DFT results

Formula	Space group	Theory	Remark	Ratio of bulk to shear moduli (K/G)	Longitudinal sound velocity v$_{L}$ [km/s]	Transverse acoustic velocity [km/s]	Average acoustic velocity [km/s]	Debye characteristic temperature [K]	Minimum phonon thermal conductivity [W m⁻¹ K⁻¹]
ordered Cs$_{2}$AgSb$_{0.5}$P$_{0.5}$	Amm2, no. 38	r²SCAN+rVV10	-	2.95	2.35	1.14	1.28	114	0.23
CuGeO$_{6}$Te	C2/c, no. 15	r2SCAN	-	2.62	5.57	2.80	3.14	422	1.3
CoPt6In	P4/mmm	r2SCAN	metallic, and in good metals electrons carry most of the heat	3.23	4.22	1.97	2.22	266	0.74
C$_{8}$H$_{5}$FeNO$_{2}$S	P2$_{1}$/m, no. 11	r²SCAN+rVV10	-	2.04	3.31	1.80	2.01	263	0.74
BaZrP2	R-3m	r²SCAN+rVV10	metallic, and in good metals electrons carry most of the heat	1.62	5.37	3.12	3.46	354	0.76
BBaNaO$_{3}$	C2/m, no. 12	r2SCAN	-	2.44	4.99	2.57	2.88	360	1.0
GdIn$_{2}$Rh	Cmcm, no. 63	r2SCAN	metallic, and in good metals electrons carry most of the heat	3.08	3.80	1.81	2.04	217	0.53
AlGaS$_{4}$Zn	I-4, no. 82	r2SCAN	-	1.63	5.32	3.09	3.43	371	0.84
CuO$_{5}$Se	P2$_{1}$2$_{1}$2$_{1}$, no. 19	r2SCAN	-	1.94	2.73	1.51	1.68	205	0.54
Au$_{4}$Sc$_{5}$Zn	P4/mmm, no. 123	r2SCAN	metallic, and in good metals electrons carry most of the heat	2.44	4.22	2.17	2.43	271	0.67
AsPRu$_{2}$Sr	I4mm, no. 107	r2SCAN	metallic, and in good metals electrons carry most of the heat	1.87	4.74	2.65	2.95	328	0.78
CuIr$_{5}$Ti$_{6}$	Cmmm, no. 65	r2SCAN	metallic, and in good metals electrons carry most of the heat	2.95	5.15	2.49	2.80	340	0.94